DFT results

SnIn₂GeTe₄ [No. 10] / rev-vdW-DF2 / incompressibility: 41 GPa
TeSe₅ [No. 5] / PBEsol / incompressibility: 32 GPa
Al₂Ga₂BAs₅ [No. 160] / PET-OMat-S (machine-learned potential) / incompressibility: 70 GPa
barium gadolinium oxide BaGdO₂ [No. 166] / PBEsol / incompressibility: 108 GPa
Sc₄SiSe₃ [No. 139] / PBEsol / incompressibility: 88 GPa
MgZnLa₂Sn₂ intermetallic [No. 71] / PBEsol (remark: doubtful: it relaxed to a cell whose proportions differ from the given one's by over 8%) / incompressibility: 58 GPa
HgSnBi₂ intermetallic [No. 166] / rev-vdW-DF2 / incompressibility: 44 GPa
aluminum tin sulfide AlSnS₂ [No. 140] / LDA / incompressibility: 48 GPa
Al3Sb2As [Cmcm] / MACE-MPA-0 (machine-learned potential) / incompressibility: 57 GPa
Ta2Nb [I4/mmm] / MACE-MPA-0 (machine-learned potential) / incompressibility: 184 GPa
MgPdNiIn [F-43m] / BLYP / incompressibility: 100 GPa
calcium gold indium germanide Ca₃AuIn₃Ge₂ [No. 189] / PBEsol / incompressibility: 60 GPa
Ti₃Ni₃PtBi₄ intermetallic [No. 8] / SevenNet-0+D3(BJ) (machine-learned potential) / incompressibility: 110 GPa
Ca2Fe2P2CN [Imma] / PET-OMat-S (machine-learned potential) / incompressibility: 119 GPa
cesium magnesium phosphide Cs₄MgP₂ [No. 166] / r2SCAN / incompressibility: 13 GPa
lithium copper tantalum selenide LiCu₂TaSe₄ [No. 111] / SevenNet-0 (machine-learned potential) / incompressibility: 18 GPa
SnCdAg₂S₂Se₂ [No. 42] / SevenNet-l3i5 (machine-learned potential) / incompressibility: 46 GPa
NiPt₂Ag₅ intermetallic [No. 65] / SevenNet-l3i5 (machine-learned potential) / incompressibility: 129 GPa
platinum zinc antimonide Pt₃ZnSb₂ [No. 63] / PBEsol / incompressibility: 138 GPa
Fe₂Pd₃Ni₇ intermetallic [No. 65] / PET-OMat-S (machine-learned potential) / incompressibility: 140 GPa
MnCu₄Te₃Se [No. 8] / PET-OMat-S (machine-learned potential) / incompressibility: 53 GPa
magnesium lead manganese oxide Mg₂PbMnO₆ [No. 146] / PET-OMat-S+D3(BJ) (machine-learned potential) / incompressibility: 149 GPa
Fe₄Pd₃Pt₂ intermetallic [No. 44] / EAM (force field) / incompressibility: 193 GPa
NbRu5Al4 [P4/mmm] / PET-OMAD-S (machine-learned potential) / incompressibility: 210 GPa